Simulation summary

formula & space group & theory & result \\
\hline
tetragonal Ca₂AlGe₂ & P4/mbm & r²SCAN & EFG V_zz (Ca) 1.03 ×10²¹ V/m²; electric field gradient asymmetry η at the calcium nucleus 0.15; modulus of the calcium nuclear quadrupole coupling e²Qq/h 1.02 MHz; highest Ca NQR frequency 0.218 MHz; EFG V_zz (Al) -0.67 ×10²¹ V/m²; electric field gradient asymmetry η at the aluminum nucleus 0.00 \\
monoclinic Na₂Sr₃NpO₆ & C2/m & r2SCAN+U & atomic volume 15.6 Å³ per atom \\
Ca3Cd2O5 & C2/m & r²SCAN & m*_DOS (electrons) 0.34 m_e; N_c at room temperature 5e+18 cm⁻³; energy difference between the first and second conduction bands 1.89 eV; effective mass of a hole (m*_h) 1.9 m_e; m_dh* 7.4 m_e; effective density of states in the valence band at room temperature 5e+20 cm⁻³ \\
cubic Cs₂LiScAt₆ & Fm3̄m & r2SCAN+rVV10 shifted to the HSE06 gap & static refractive index n(0) 2.15; high-frequency relative permittivity 4.61; refractive index at 589 nm 2.30; Abbe value 8.1; lowest photon energy with direct absorption coefficient α_dir ≥ 1 μm⁻¹ 2.92 eV; theoretical excess of the optical onset over the energy gap 0.13 eV \\
tetragonal AgBiMo₄O₁₄ & I4 & r2SCAN shifted to the HSE06 gap + spin-orbit coupling & lowest photon energy with direct absorption coefficient α_dir ≥ 1 μm⁻¹ 4.03 eV; theoretical excess of the optical onset over the energy gap 0.35 eV; lowest photon energy with direct absorption coefficient α_dir ≥ 10 μm⁻¹ 4.60 eV; direct contribution to the absorption coefficient at 589 nm 0.00 per μm; ideal solar cell efficiency for a 0.5 μm thick absorber with direct absorption only 0.1 % \\
monoclinic Ta₄Nb₅Rh₂ & C2/m & r²SCAN & nearest-neighbour Ta–Rh distance 2.76 Å; closest Nb–Nb contact distance 2.78 Å; nearest-neighbour Ta–Nb distance 2.81 Å \\
BaBe(PO4)F & Cc & r²SCAN & elastic tensor component C11 135 GPa; elastic tensor component C12 50.8 GPa; elastic tensor component C13 48.1 GPa; elastic tensor component C22 113 GPa; elastic tensor component C23 51.6 GPa; elastic tensor component C33 176 GPa \\
orthorhombic InGa₃Sn₂ & Cmmm & r²SCAN & indium 5s density of states at the Fermi energy per eV per indium atom 0.12; indium 5p density of states at the Fermi energy per eV per indium atom 0.24; gallium 4s density of states at the Fermi energy per eV per gallium atom 0.11; gallium 4p density of states at the Fermi energy per eV per gallium atom 0.28; tin 5s density of states at the Fermi energy per eV per tin atom 0.086; tin 5p density of states at the Fermi energy per eV per tin atom 0.36 \\
Sc5Ga2 & Ibam & r²SCAN & net magnetization 0.35 μB per atom \\
monoclinic C₂H₁₀As₂N₂O₄ & C2/c & r2SCAN+rVV10 & occupation n_2p per C atom 2.9; barycentre of the filled part of the C 2p band referenced to the valence band edge E_v -6.03 eV; occupation n_1s per H atom 0.6; barycentre of the filled part of the H 1s band referenced to the valence band edge E_v -6.77 eV; occupation n_4s per As atom 1.3; barycentre of the filled part of the As 4s band referenced to the valence band edge E_v -7.05 eV \\
Ti2Fe3Ir & P63/mmc & r²SCAN & unscreened Drude plasma energy 2.57 eV; lowest principal unscreened plasma frequency 2.28 eV; energy of the lowest plasmon mode 9.72 eV; plasmonic quality factor −ε_1/ε_2 at 633 nm 0.12; percentage of solar radiation absorbed by an opaque slab 39 %; luminous transmittance of a 10 nm thick film 19 % \\
monoclinic Zr₃O₃N₂ & Cm & r²SCAN & m*_DOS (electrons) 2.2 m_e; N_c at room temperature 8.4e+19 cm⁻³; energy difference between the first and second conduction bands 0.06 eV; effective mass of a hole (m*_h) 1.5 m_e; m_dh* 5.1 m_e; effective density of states in the valence band at room temperature 2.9e+20 cm⁻³ \\
orthorhombic Sc₂S₂BrCl & Pmm2 & r2SCAN+rVV10 & EFG V_zz (Br) -10.9 ×10²¹ V/m²; electric field gradient asymmetry η at the bromine nucleus 0.05; modulus of the bromine nuclear quadrupole coupling e²Qq/h 81.4 MHz; highest Br NQR frequency 40.7 MHz; EFG V_zz (Cl) -4.90 ×10²¹ V/m²; electric field gradient asymmetry η at the chlorine nucleus 0.60 \\
orthorhombic AuTaS₃ & Pnma & r2SCAN + spin-orbit coupling & E_g (r2SCAN+SOC) 0.43 eV \\
Ba2Au4InGa3 & P-4m2 & r²SCAN & theoretical band gap with SOC 0.00 eV \\
hexagonal Zr₂Rh₃Al & P6₃/mmc & r²SCAN & interband contribution to ε_2 at 0.5 eV 83; interband contribution to ε_2 at 0.75 eV 51; interband contribution to ε_2 at 1 eV 33; interband contribution to ε_2 at 1.25 eV 41; interband contribution to ε_2 at 1.5 eV 43; interband contribution to ε_2 at 2 eV 30 \\